First-principles data

Task: estimate the r2SCAN+rVV10 result for the etch step (*O)Si(OH)3 + H2O(g) → *OH + Si(OH)4(g) (H2O breaking the last Si-O back bond, with a neighbouring group of the surface as the proton's relay; once the site has reacted with 1 H2O) on amorphous SiO2 with 4.1 OH per nm² (at a site where one Si atom starts bonded to O at 1.61, O at 1.62, O at 1.63, O at 1.64 Å, 1.45 nm² cell) (remark: not checked against measurements; one patch of a glass that a learned potential made; one site of one small amorphous model; the surface is metastable, as it has a lower form).
Answer: E_ads of the reactant prior to reaction (more negative = stronger binding) -0.79 eV

Task: estimate the HSE06-D3(BJ)//r2SCAN+rVV10 result for the etch step (*Ge)2GeCl2 + H2O(g) → (*Ge)GeCl2(OH) + *GeH (H2O breaking the Ge-Ge back bond; once the site has reacted with 1 Cl2) on (2×1)-reconstructed Ge(100) surface with each dimer atom capped by a single Cl (supercell cross-section 1.28 nm²) (remark: not checked against measurements; includes the strain of a crowded layer).
Answer: E_ads = E(surface + reactant) − E(surface) − E(reactant) -0.36 eV and energy of reaction (infinitely separated reactants to product) -0.39 eV

Q: What does r2SCAN+rVV10 give for the reaction SiCl4(g) + H* → SiCl3* + HCl(g) (exchange with a surface group; the two bonds swap partners) at a surface Si atom on hydrogen-passivated silicon (001) surface with 2×1 periodicity (periodic surface cell, 2.36 nm²) (remark: not checked against measurements)?
A: The adsorption energy before reaction, E(adsorbed) − E(separated) is -0.29 eV, the reaction energy from separated reactants to separated products is 0.47 eV, the reaction energy from separated reactants to adsorbed products, before desorption is 0.30 eV and the energy cost of desorbing the gaseous product from the surface is 0.17 eV.

Q: What does RPBE//r2SCAN+rVV10 give for the etch step (*N)SiF3 + H(g) → *N• + SiHF3(g) (H• breaking the last Si-N back bond, from the Si side; once the site has reacted with 2 HF) on β-Si₃N₄(0001) (F: 6.0 nm⁻², NH: 6.0 nm⁻²) (supercell cross-section 1.50 nm²) (remark: not checked against measurements)?
A: The E_ads = E(surface + reactant) − E(surface) − E(reactant) is 0.08 eV, the reaction energy from separated reactants to separated products is -0.26 eV, the reaction energy from separated reactants to adsorbed products is -0.20 eV and the energy required to desorb the volatile reaction product is -0.06 eV.